Simulation summary

The (100) surface of GaAl4N2P3 (I-4m2) (5.4 Å film) was studied in r2SCAN meta-GGA, where its work function equals 4.63 eV.
trigonal CrMoCN(112̄0) (P3m1) (7.0 Å thick film) was studied in BEEF-vdW, where its work function equals 4.36 eV.